Calculated properties

Formula  Symmetry  Case  Method  Result
W2MoSi6  C222  +1% biaxial strain in the (010) plane, other dimensions held  DFT (PBEsol)  nearest-neighbor distance averaged over all atoms 2.580 Å; smallest first-neighbour distance of molybdenum 2.588 Å; d_max from Mo to its first coordination shell 2.670 Å
CoCrS2Br2  -  two-dimensional structure, biaxial in-plane strain ε = -1.6%  DFT (PBEsol)  net spin moment 0.49 μ_B/atom